ZrTa3C4 (P-6m2, No. 187) | HSE12+SOC | calculated band gap: 0.00 eV
Bi2Ba3O5Se (P4/mmm, No. 123), fixed Ba3In2O5Se cell | r2SCAN meta-GGA | calculated band gap: 0.27 eV